DFT results

## monoclinic zirconia (P2_1/c), (Sc(Zr) + F(O)) complex, charge +1, spin 1/2, on the O site with 3 Zr at a mean 2.09 Å, about C1 symmetry, nucleus: O with 3 Zr at 2.06 to 2.15 Å, 2.72 Å from the atom with the most spin
DD-PBE0 on HSE06 geometries results
isotropic ¹⁷O hyperfine coupling a: -4.70 MHz
axial ¹⁷O hyperfine coupling b (A∥ = a + 2b): -7.66 MHz
quadrupole coupling eQVzz/h of ¹⁷O: 0.78 MHz
net spin on the atom (in its Voronoi cell): 0.043 electrons